Simulation summary

the Σ11 (441)/(-2-25)[1-10] asymmetric tilt grain boundary in fcc Rh; r2SCAN (remark: a lower structure may exist; may depend on the cell's size); maximum interstitial hole radius (hole center to nearest nucleus) 2.05 Å